First-principles data

Hg3MgTe4 [R3m, No. 160] by HSE06 -> calculated minimum direct band gap 0.401 eV
rhombohedral perovskite LaCrO3 by r²SCAN -> calculated minimum direct band gap 2.418 eV; vs observed: LaCrO3 (orthorhombic, Pnma): optical gap 3.4 eV (optical measurement)